DFT results

compound & space group & case & method & result \\
\hline
Hf3CO2 & Immm & - & PBEsol & lowest zone-center optical phonon frequency (negative if imaginary) 63.37 1/cm \\
tetragonal Ta2Mo4CrWN4 & I4mm, No. 107 & - & PBEsol+DMFT & theoretical VBM–CBM gap 0.00 eV \\
hexagonal Nb2Ga & P-62m, No. 189 & in the Nb2Si lattice & PBEsol & theoretical VBM–CBM gap 0.00 eV \\
trigonal Rb2InScS4 & P-3m1, No. 164 & - & r²SCAN & formation enthalpy -1.57 eV per atom \\
tetragonal Ta2IrPtCu2Al2 & P-4m2, No. 115 & in the Zr2IrPtCu2Al2 lattice & HSE06 & electronic density of states near the Fermi level (within about 0.2 eV) 0.336 states/eV per atom \\
hexagonal CuAuAl2O4 & P-6m2, No. 187 & superlattice, 1/1 stacking & PBEsol & polycrystalline transverse sound velocity 3.242 km/s; Debye temperature (elastic) 493.2 K \\
MgHfAg4 & Cmmm & at 3 GPa & HSE03 & theoretical VBM–CBM gap 0.00 eV \\
orthorhombic WRu2Ir & Ama2, No. 40 & - & OFR2 & formation enthalpy -0.22 eV per atom \\
monoclinic Mg3Zn3S2Te4 & Cm, No. 8 & - & HSE06 & theoretical VBM–CBM gap 2.22 eV \\
Ni2SnSb & P-6m2 & - & PBEsol & lowest zone-center optical phonon frequency (negative if imaginary) 139.5 1/cm; phonon resistivity ρph perpendicular to c at room temperature 6.152 μΩ-cm; c-axis ρe-ph at room temperature 14.36 μΩ-cm; electron-phonon coupling strength λ 0.252; conduction-electron mean free path at room temperature 13.55 nm \\
monoclinic W7Ru & C2/m, No. 12 & - & PBEsol & formation enthalpy 0.08 eV per atom \\
trigonal CaMg2PAs & P3m1, No. 156 & - & r²SCAN & cell volume per atom 22.4 Å³/atom \\
Al2Ga3P4Sb & R3m & - & r²SCAN & mh* (harmonic average over directions) 0.218 mₑ \\
tetragonal Ti4ZrRh & P4/mmm, No. 123 & in the Hf4ZrRh lattice & HISS & electronic density of states near the Fermi level (within about 0.2 eV) 0.716 states/eV per atom \\
rhombohedral La2AsTe & R-3m, No. 166 & (11-20) in-plane biaxial strain of +0.5% & HSE06 & cell volume per atom 31.7 Å³/atom \\
SiS2-type beryllium iodide & - & - & DD-PBE0 & theoretical minimum vertical band gap 5.814 eV \\